DFT results

| compound | case | functional | remark | result |
|---|---|---|---|---|
| wurtzite GaN with Sr on 25% of the cation sites and Hf on 25% of the cation sites | stress-free, one quasi-random Ga24Sr12Hf12N48 cell, uniform polarization reversal through the layered hexagonal structure | r²SCAN+rVV10 | - | volume per cation site (at the transition state) 28.04 Å³; c/a ratio (at the transition state) 1.263; calculated band gap (at the transition state) 1.43 eV |
| Pca2₁ Hf0.5Zr0.5O2 with 3.12% Sc on cation sites and 1.56% H on anion sites | zero stress, single Zr16Hf15ScO63H SQS, homogeneous polarization switching via Pbcm, O ions crossing the cation planes | r²SCAN+rVV10 | - | volume per cation site (at the transition state) 32.67 Å³; calculated band gap (at the transition state) 4.70 eV |
| (Zn, Sn)-codoped w-GaN with Zn on 4.17% and Sn on 4.17% of cation sites | cell relaxed to zero stress, single Ga44Zn2Sn2N48 SQS, lowest-energy polarization inversion path found with no imposed uniformity, 48 f.u. | r²SCAN+rVV10 | - | volume per cation site (at the transition state) 23.51 Å³; c/a ratio (at the transition state) 1.646; calculated band gap (at the transition state) 1.96 eV |
| carbon-doped t-Hf0.5Zr0.5O2 (P42/nmc), anion-site dopant fraction 3.12%, compensating oxygen-vacancy fraction 3.12% of O sites | fully relaxed, single Hf16Zr16C2O60 SQS | r²SCAN+rVV10 | - | volume per cation site 33.21 Å³ |
| gadolinium-doped Hf0.5Zr0.5O2 in the polar Pca2_1 phase, Gd on 12.5% of cation sites with compensating V_O on 3.12% of O sites | (001) film, 0% biaxial strain, one Hf14Zr14Gd4O62 SQS, lowest-barrier unconstrained switching path found, 32 f.u. | r²SCAN+rVV10 | 4f levels left out | volume per cation site (at the transition state) 34.76 Å³; calculated band gap (at the transition state) 4.13 eV |
| B4 Zn0.67Mg0.33O with 4.17 uncompensated O vacancies per 100 O sites | zero pressure, single Zn32Mg16O46 SQS realization, uniform (no nucleation or domain walls) switching through the layered hexagonal structure | r²SCAN+rVV10 | - | volume per cation site (at the transition state) 21.94 Å³; c/a ratio (at the transition state) 1.272; calculated band gap (at the transition state) 1.73 eV |
| layered hexagonal (held flat) GaN with Zn on 25% of the cation sites and Mo on 8.33% of the cation sites | stress-free, one quasi-random Ga32Zn12Mo4N48 cell | r²SCAN+rVV10 | - | volume per cation site 22.78 Å³; c/a ratio 1.417 |
| lanthanum-doped ZrO2 in the polar Pca2_1 phase, La on 6.25% of cation sites with compensating V_O on 1.56% of O sites | -2% biaxially strained (001) film, disorder represented by a single Zr30La2O63 SQS, concerted polarization flip via Pbcm as the oxygens pass between cations from one side of their plane to the other | r²SCAN+rVV10 | - | volume per cation site (at the transition state) 33.37 Å³; calculated band gap (at the transition state) 3.77 eV |